Simulation summary

Crystal	Space group	System	Functional	Remark	Result
Si(110) surface with each topmost Si atom capped by one hydrogen atom	-	reaction Si-H* + SiMe3(NMe2) → Si-NMe2* + SiHMe3 (SiMe3(NMe2) = (dimethylamino)trimethylsilane), supercell area 1.25 nm², p_gas = 10 Pa	transition-state theory on ωB97M-V//r²SCAN+rVV10	r2SCAN+rVV10 missed its lab check on sticking probabilities; with estimated vibrations	log10 of the net rate per site in s⁻¹ at 150 °C, ignoring competing reactions -26.7; log10 of the net rate per site in s⁻¹ at 250 °C, ignoring competing reactions -22.1; log10 of the net rate per site in s⁻¹ at 350 °C, ignoring competing reactions -19.0; log10 of the net rate per site in s⁻¹ at 450 °C, ignoring competing reactions -16.7
amorphous phase of In-Ga-Zn-O with 1:1:4 cation stoichiometry	-	In atom (bonded to 5 O; 3.69 Å from the defect) at an O vacancy holding two H (charge 0; as two H on metals; the missing O was bonded to 2 Ga and 1 Zn; nearest metals Zn at 1.9 Å, Ga at 1.9 Å, Ga at 2.1 Å, Ga at 3.0 Å and Ga at 3.1 Å)	LAK on r²SCAN geometries	such values missed their lab check, which had only other elements; a learned potential made the glass; includes a lasting rearrangement of the glass	¹¹⁵In quadrupole coupling C_Q (eQV_zz/h) -199 MHz
reaction Ni(Cp)* + H* → Ni* + CpH* on Al/Ni-terminated NiAl(110)	-	-	harmonic transition-state theory on RPBE//rev-vdW-DF2	the saddle is only one stage's, and another may be higher; DFT didn't follow the whole path	log₁₀(k1/s⁻¹), forward step, per site with θ = 1 for each adsorbed reactant, T = 200 °C -18.5; log₁₀(k1/s⁻¹), forward step, per site with θ = 1 for each adsorbed reactant, T = 300 °C -13.1; log₁₀(k1/s⁻¹), forward step, per site with θ = 1 for each adsorbed reactant, T = 400 °C -9.4; log10 of the reverse rate coefficient in s⁻¹ per surface site at 300 °C, for unit coverages of the reacting species 5.1
GaN (gallium nitride)	-	Hg_{Ga} defect, q = -1, without phonon-carrier scattering, orientational average	HSE06 (partly with r²SCAN force constants) + T-matrix and Boltzmann transport	the same calculation in r2SCAN missed its lab check on dopants that give free carriers; the defect's scattering is probably a little low; from a small supercell, whose images affect the defect strongly	lattice heat conductivity for 1 × 10¹⁷ defects per cubic centimetre at 300 K 237 W/mK; lattice thermal conductivity κL (300 K, 1e18 defects/cm³) 224 W/mK; phonon thermal conductivity at 300 K and a defect density of 1 × 10¹⁹ cm⁻³ 182 W/mK; lattice thermal conductivity κL (300 K, 1e20 defects/cm³) 93.8 W/mK; phononic thermal conductivity at 300 K with 1 × 10²¹ defects per cubic centimetre 29.3 W/mK
Ge:As (Fd-3m, [As] = 6.8×10²⁰ cm⁻³, 1.56% of Ge sites)	-	periodically doped with neutral impurities, r2SCAN cell parameters from before doping, excluding SOC, CB edge read at the L point	TASK on r²SCAN geometries	not checked against measurements	Fermi energy measured from the bottom of the conduction band for rigid filling of the undoped host bands with as many electrons 0.418 eV; Fermi-level DOS of the undoped crystal in the rigid-band approximation (RBA) at the same electron density n 3e+21 per eV per cm³
gaseous BBrI	-	name: bromoiodoboron	ωB97X-D3(BJ)	-	d(B–Br) 1.873 Å; d(B–I) 2.086 Å; ∠Br–B–I 126 degrees
reaction Mo(CH2CHCH2)(Cp)* → Mo(Cp)* + CH2CHCH2* on Mo(110)	-	-	optB88-vdW//rev-vdW-DF2	this method puts whole depositions too far uphill	ΔEr (each adsorbed species calculated separately) -0.18 eV
the gas-phase dissociation SiHClBrI⁻ → SiHBrI + Cl⁻	-	-	ωB97M-V//ωB97X-D3(BJ)	not checked against measurements	ΔE of dissociation at 0 K 2.10 eV
Ir (iridium)	-	Ti_{Ir} defect	PBEsol	this method missed its lab check	Ω_rel 0.2 Å³; formation energy sensitivity to equibiaxial tensile strain in the (111) plane, ∂E_form/∂ε -9 meV/%; dE_f/dε (uniaxial stress ∥ [100], tensile ε > 0) -2 meV/%
Al2O3 (alumina)	R-3c	cleavage fracture on (11-20) planes, corundum structure, cleaved between layers 0.54 Å apart, both surfaces O-terminated	r2SCAN	-	energy per unit area to pull the two half-crystals rigidly apart by 1.4 Å 4.927 J m⁻²; energy per unit area to pull the two half-crystals rigidly apart by 1.9 Å 5.557 J m⁻²; energy per unit area to pull the two half-crystals rigidly apart by 2.6 Å 5.908 J m⁻²; energy per unit area to pull the two half-crystals rigidly apart by 3.6 Å 6.046 J m⁻²; unrelaxed W_sep at large separation 6.073 J m⁻²
Al3Os2	I4/mmm	aluminum atoms randomly occupying osmium lattice sites, c = 6.0/100 per lattice site, or 15% relative to Os sites only	PBEsol	-	d_min(Os–Os) 2.98 Å; shortest Os–Al distance 2.46 Å; d_min(Al–Al) 2.54 Å
AlN (aluminum nitride)	-	N_{i}-H_{i} associate, ground-state configuration in each charge state	HSE06	not checked against measurements	change in defect formation energy at -1.5% volumetric strain under hydrostatic deformation, charge state 0 238 meV; change in defect formation energy at +1.5% volumetric strain under hydrostatic deformation, charge state 0 -232 meV; formation enthalpy change of the defect in charge state 0 with -2% equibiaxial strain in the (001) plane 262 meV; formation enthalpy change of the defect in charge state 0 with +2% equibiaxial strain in the (001) plane -545 meV; formation enthalpy change of the defect in charge state 0 with uniaxial loading along [100] to -1% strain, preferred orientation 14 meV; formation enthalpy change of the defect in charge state 0 with uniaxial loading along [100] to +1% strain, preferred orientation -108 meV
gaseous Ge(dmamp)2	-	dmamp: 1-dimethylamino-2-methyl-2-propoxo	ωB97M-V//PBE0-D3(BJ)	-	spin multiplicity of the lowest-energy spin state 1
gas-phase reaction TiCl4 + C6H5OH → Ti(OC6H5)Cl3 + HCl	-	second reactant: a molecular model of a phenolic hydroxyl; surface modeled: an oxidised carbon mask, or a resist	ωB97M-V//ωB97X-D3(BJ)	not checked against measurements	enthalpy of the singlet transition state relative to the separated reactants at 298 K 32.5 kJ mol⁻¹
amorphous In-Ga oxide (In:Ga = 1:5)	-	Ga atom (bonded to 4 O; 2.65 Å from the defect) at an O vacancy holding one H (charge +1; as H on metal; the missing O was bonded to 3 Ga; nearest metals Ga at 2.0 Å, Ga at 2.2 Å, Ga at 2.7 Å, Ga at 3.0 Å and Ga at 3.3 Å)	r2SCAN	not checked against measurements; a learned potential made the glass; includes a lasting rearrangement of the glass; without the cell's charged background, about 0.2 eV higher per unit of positive charge; with the core hole its sign may differ	initial-state Ga 1s core-level binding energy shift relative to the Ga average in the defect-free film 0.32 eV; Ga 1s binding energy shift in the initial-state approximation, relative to the same atom without the defect 0.07 eV
anion dissociation (GeF2Br⁻ → GeFBr⁻ + F, gas phase)	-	-	ωB97M-V//ωB97X-D3(BJ)	not checked against measurements	ΔE of dissociation at 0 K 5.69 eV
CHOH* → COH* + H* on Rh(111)	-	-	r²SCAN+rVV10//rev-vdW-DF2	not checked against measurements; the slab's lower magnetic state isn't used	ΔEr (each adsorbed species calculated separately) -1.01 eV
amorphous In-Ga-Zn oxide (In:Ga:Zn = 1:3:6)	-	H atom (neighbours Zn at 1.71 Å (which has 4 O), Zn at 1.72 Å (4 O); nearest O at 2.43 and 2.46 Å) with the most spin in its sphere at interstitial H (charge 0; as H on metal; nearest metals Zn at 1.7 Å, Zn at 1.7 Å, Ga at 2.5 Å, Zn at 2.9 Å and In at 3.4 Å)	LAK on r²SCAN geometries	a learned potential made the glass; the structure isn't a minimum in HSE06; this form is never the stable one in HSE06	s-orbital spin population in the atom's PAW sphere 0.186 electrons
V_O near the a-HfO2/a-Al2O3 interface	-	mixed Al/Hf coordination (1 Al, 2 Hf), 1.7 Å inside a-HfO2 from interface 2	HSE06	one site in one model; the glass itself may hold the carrier; not converged with the cell's size; this method missed its lab check	trap energy ET − EV for the 0/-1 transition, with respect to the a-HfO2 valence band 4.85 eV; E_CBM(a-HfO2) − ε(0/-1) 0.71 eV; trap energy ET − EV for the 0/-1 transition, with respect to the a-Al2O3 valence band 4.60 eV; E_CBM(a-Al2O3) − ε(0/-1) 0.84 eV
wurtzite beryllium oxide	-	V_{O}-V_{Be} associate, charge 0, atom: Be with 3 O at 1.54 to 1.56 Å, 2.0 Å from the defect	r2SCAN	-	ground-state partial charge on beryllium from Bader analysis 1.71 e; defect-induced change in the Bader charge on beryllium -0.01 e
cleavage of hydrogen from surface-bound C2H6, with C2H5 and H both staying adsorbed, on CoSi2(111) terminated by silicon	-	-	RPBE//rev-vdW-DF2	-	TS energy vs. gas-phase reactant 1.59 eV
ordered Hf0.5Zr0.5O2	Cmmm	Fe_{Hf} defect	DD-RSH-CAM	this method missed its lab check	highest stable charge state 2 e; lowest stable defect charge state -2 e
Si–O scission in SiO2 by NH2OH(aq) (attacking atom: O, cluster model: Si(OH)2F-OSi(OH)3)	-	associative attack at 1 molar etchant, with 3 more water molecules included explicitly	ωB97M-V/SMD//B3LYP-D4	this method missed its lab check	electronic part (gas phase) of the Gibbs activation barrier at 25 °C -7.9 kJ mol⁻¹; ΔΔG‡_solv (continuum model, 25 °C) 5.7 kJ mol⁻¹; zero-point energy contribution to the Gibbs free energy of activation at 25 °C 11.5 kJ mol⁻¹; finite-temperature enthalpy correction to the Gibbs free energy barrier (without ZPVE) at 25 °C -4.5 kJ mol⁻¹; entropic contribution (−TΔS‡) to the Gibbs free energy of activation at 25 °C 65.5 kJ mol⁻¹
vacant Se site in free-standing monolayer 1T-PtSe2	-	-	HSE06	such values missed their lab check	(+1/0) CTL above the VBM 0.33 eV; (+1/0) CTL below the CBM 1.65 eV; (+1/0) charge transition level relative to the vacuum level -5.81 eV; (0/-1) CTL above the VBM 1.54 eV; (0/-1) CTL below the CBM 0.44 eV; (0/-1) charge transition level relative to the vacuum level -4.59 eV
CuAl2 (copper dialuminide)	I4/mcm	S_{i} defect	PBEsol + defect scattering theory	not checked against measurements	direction-averaged residual resistivity per atomic percent in the dilute limit 12.2 μΩ cm per at.%
amorphous indium scandium oxide with In:Sc = 5:1	-	-	r2SCAN	a learned potential made the glass; not checked against measurements; sensitive to soft modes	ionic part of the static dielectric constant 14.0
gas-phase EI fragmentation pathway SiH2ClI + e⁻ → SiH2I + Cl⁺ + 2e⁻	-	-	CCSD(T)//ωB97X-D3(BJ)	not checked against measurements	thermochemical threshold at 0 K 17.46 eV
2L-SnS2 (antiparallel, AbC AcB → AbC BaC sliding)	-	stacking listed bottom to top, anions in uppercase	r²SCAN+rVV10	not checked against measurements	shear domain wall energy (Frenkel-Kontorova model) 0.736 eV/nm; Frenkel-Kontorova tensile soliton energy 1.197 eV/nm; Frenkel–Kontorova soliton width for a tensile wall 6.32 nm
N_O in amorphous In-Ga-Zn-O (In:Ga:Zn = 5:1:6)	-	site: O, original coordination: 4 In (1.99, 2.19, 2.20, 2.24 Å)	HSE06	a learned potential made the glass; not checked against measurements, and a related check on crystals missed; a single hole may be bound too weakly; one site in one model	(+1/0) CTL below the CBM 0.55 eV; (0/-1) CTL below the CBM 1.43 eV; (+1/0) CTL above the VBM 1.53 eV; (0/-1) CTL above the VBM 0.65 eV
the gas-phase dissociative ionization e⁻ + SeOF2 → SeF2⁺ + O + 2 e⁻	-	-	CCSD(T)//ωB97X-D3(BJ)	not checked against measurements	thermochemical threshold at 0 K 14.41 eV
wurtzite AlN with 8.33% Mg and 8.33% Zr on the cation sublattice	-	(0001)-oriented film at -2% biaxial strain, single Al40Mg4Zr4N48 special quasirandom structure	PBEsol	not checked against measurements	ε⊥(0) relative to c at fixed strain 8.93; static dielectric constant along c at fixed strain 11.29
reaction Zn(GeH3)Cl(g) + e⁻ → ZnCl(g) + GeH3⁻(g)	-	-	B2GP-PLYP-D3(BJ)//ωB97X-D3(BJ)	not checked against measurements	thermochemical threshold at 0 K 1.45 eV